[r2SCAN] Cu3 O7 Sr2 Y1 (space group Pmmm): net spin moment = 0.00 μB/atom
[r2SCAN] HfVGe (space group P4/nmm): net spin moment = 0.00 μB/atom
[r2SCAN+rVV10] Fe1 Nb1 Te2 (space group Pmna) (remark: the magnetic order is undecided): net spin moment = 0.52 μB/atom
[r2SCAN] Ga4 Ir2 Li1 (space group P4/mmm): net spin moment = 0.00 μB/atom
[r2SCAN] Be1 Cu2 Zn1 (space group P4/mmm): net spin moment = 0.00 μB/atom
[PBEsol] Cs1 Li1 O4 S1 (space group F-43m): net spin moment = 0.00 μB/atom
[r2SCAN] Ba1 Li1 O4 P1 (space group P31c): net spin moment = 0.00 μB/atom
[r2SCAN+U] F3 H3 Mg7 Ni5 O12 (space group P3m1) (remark: the magnetic order is undecided): net spin moment = 0.00 μB/atom